Calculated properties

[r2SCAN meta-GGA] LuScO3 (lutetium scandium oxide) (P63cm, No. 185): clamped-ion permittivity ε∞ computed with the r2SCAN functional = 4.05
[r2SCAN+rVV10] PtSe2(0001) grown on NaH(100): minimum distance across the interface d_min = 3.02 Å, interfacial dipole shift = 0.775 eV
[r2SCAN+rVV10] P63/mmc Ti2GaC(0001) on Pmc21 AlGaN2(010) [wurtzite (10-10)]: minimum distance across the interface d_min = 2.02 Å, interfacial dipole shift = 0.765 eV
[r2SCAN+rVV10 with HSE06 band edges] P42/mnm TiO2(100) on Pa-3 MgSe2(100): valence-band offset (film minus the substrate) = -2.34 eV, conduction-band offset (film minus the substrate) = -1.63 eV
[r2SCAN+rVV10] CaF2(111) grown on BaAl2O4(0001): work per unit area to separate the interface into two free surfaces = 1.27 J/m2, minimum distance across the interface d_min = 1.77 Å, interfacial dipole shift = -0.0472 eV
[r2SCAN+rVV10] HfSiS(001) grown on LiCl(100), fit 2: minimum distance across the interface d_min = 3.29 Å, interfacial dipole shift = 0.124 eV
[r2SCAN+rVV10 with HSE06 band edges] CaF2(110)/BiAlO3(11-20): valence-band offset (film minus the substrate) = -2.16 eV, conduction-band offset (film minus the substrate) = 3.66 eV
[r2SCAN+rVV10] CdTe(100) grown on HgCdTe2(001) [zincblende (100)]: work per unit area to separate the interface into two free surfaces = 0.678 J/m2, minimum distance across the interface d_min = 2.82 Å, interfacial dipole shift = 0.000555 eV
[r2SCAN+rVV10 with HSE06 band edges] LiCl(100)/InSe(0001) [P63/mmc], fit 2: valence-band offset (film minus the substrate) = -2.24 eV, conduction-band offset (film minus the substrate) = 4.53 eV
[r2SCAN+rVV10 with HSE06 band edges] Mg2SiO4(101)/Zn2SnO4(011) [spinel (111)], fit 2: valence-band offset (film minus the substrate) = 0.199 eV, conduction-band offset (film minus the substrate) = 4.16 eV
[r2SCAN+rVV10] Fm-3m Ag(111) on Pm-3m ScPt3(111): work per unit area to separate the interface into two free surfaces = 3.08 J/m2, minimum distance across the interface d_min = 2.85 Å, work function difference (film minus the substrate) = -0.288 eV
[r2SCAN+rVV10 with HSE06 band edges] HfS2/MoTeSe heterobilayer (remark: this method failed a lab check: barrier for holes): valence-band offset (bottom layer minus the top layer) = 1.06 eV
[r2SCAN meta-GGA] Fe6Si2H (Fm-3m, No. 225): total magnetic moment per atom = 1.69 Bohr magnetons per atom
[r2SCAN+rVV10] MoO3 on HfNCl (remark: unreliable, as it has next to no gap): Eb = 9.23 meV/Å², interlayer distance d = 2.92 Å, dipole-induced potential step at the interface = 0.0120 eV
[r2SCAN+rVV10] P63/mmc Ti2AlC(0001) on P63/mmc C(0001), fit 2: work per unit area to separate the interface into two free surfaces = 2.51 J/m2, minimum distance across the interface d_min = 2.19 Å, work function difference (film minus the substrate) = 0.420 eV
[r2SCAN+rVV10] LiF(100) grown on hexagonal Si3N4(10-10): work per unit area to separate the interface into two free surfaces = 1.43 J/m2, minimum distance across the interface d_min = 1.71 Å, interfacial dipole shift = -3.77 eV
[r2SCAN+rVV10 with HSE06 band edges] LaPd3(111) on BAs(111)A, fit 3 (remark: this method failed a lab check: a barrier's change between two metals on one substrate): Ec − EF at the interface = 1.20 eV, EF − Ev at the interface = 0.558 eV
[r2SCAN+rVV10] bilayer of CaCl2O4: energy per unit area required to separate the layers = 0.332 J/m2, interlayer shear force constant per unit area = 38.9 GPa/nm, z_min(upper-layer nuclei) − z_max(lower-layer nuclei) = 1.85 Å
[r2SCAN+rVV10 with HSE06 band edges] Fm-3m KF(100) on Pnma Sb2S3(100): valence-band offset (film minus the substrate) = -2.51 eV, conduction-band offset (film minus the substrate) = 4.11 eV
[DFT (PBEsol)] Ni2HfSi2 (I4/mmm, No. 139), (104)-oriented surface, spin polarisation off: surface energy per unit area = 2.09 J/m2
[r2SCAN+rVV10] Ni2Si(100) grown on BaTiF6(10-10) (remark: this method failed a lab check: work of separation): work per unit area to separate the interface into two free surfaces = 0.661 J/m2
[r2SCAN+rVV10 with HSE06 band edges] BeO(10-10)/CuCrO2(1-102), fit 4: valence-band offset (film minus the substrate) = -2.64 eV, conduction-band offset (film minus the substrate) = 3.69 eV
[r2SCAN+rVV10 with HSE06 band edges] SrF2(111)/SrY2O4(001): valence-band offset (film minus the substrate) = -3.31 eV, conduction-band offset (film minus the substrate) = 0.461 eV
[r2SCAN meta-GGA] WC-type niobium mononitride: E_form = -1.33 eV atom⁻¹; vs measured: NbN (phase not stated): formation enthalpy = -236.4 kJ/mol, or -1.225 eV/atom (298.15 K)